Calculated properties

* F on O's site in amorphous In-Ga-Zn oxide (In:Ga:Zn = 1:2:1), at an O site originally bonded to Ga at 1.85 Å, Ga at 1.86 Å, In at 2.22 Å: DFT-HSE06 (remark: a learned potential made the glass; not checked against measurements; one site in one model) Fermi level, counted upwards from the conduction band minimum, at which the ion takes two electrons and parts into a neutral O vacancy and a distant ion (charge +1) 0.70 eV